Calculated properties

Compound  Case  Functional  Remark  Segregation energy from its most stable site in bulk Cu (negative if bound) [eV]
Pt diffusion along the coincidence interface of Cu(111) with bcc Ta(110)  matched at 14:10 surface cells, rotated by 10.2°, Ta strained by 3.1% and -2.7%  PBEsol  the same calculation in r2SCAN missed its lab check; an idealized interface  -0.73
interface diffusion of In along the Cu(111)‖3C-SiC(111) coincidence interface (Si-terminated 3C-SiC)  matched at 13:9 surface cells, rotated by 13.9°, SiC strained by -1.4% and -1.4%  RPBE  the same calculation in r2SCAN missed its lab check; an idealized interface  -0.14
S diffusion along the Σ5 (001) twist grain boundary in fcc Cu  -  PBEsol  the same calculation in r2SCAN missed its lab check  -0.64